[r²SCAN] TiSi2 [Fddd], Os migration by the interstitial mechanism, axes a < b < c: m_Os at the TS = 0 μ_B, relaxation volume ΔV_rel at the transition state = 23.2 Å3, d_min(Os-Si) at the TS = 2.30 Å, d_min(Os-Ti) at the TS = 2.51 Å